DFT results

We ran r²SCAN+rVV10 on Co2Ni2CuAl5 (No. 10) (remark: doubtful: it includes the strain energy of another functional's geometry) and found that its formation energy is -0.54 eV/atom.

When nickel(IV) oxide (NiO2) (No. 141) is calculated with MS0 (remark: doubtful: it includes the strain energy of another functional's geometry), the formation energy is -0.74 eV/atom.